Simulation summary

Task: estimate the r²SCAN result for the O-doped Σ19(331)[1-10] symmetric tilt GB of fcc Cu (preferred interstitial site, areal solute density 1/1.11 nm⁻²) (remark: this method missed its lab check).
Answer: impurity segregation energy, bulk Cu interstitial site as zero (negative = exothermic segregation) -1.04 eV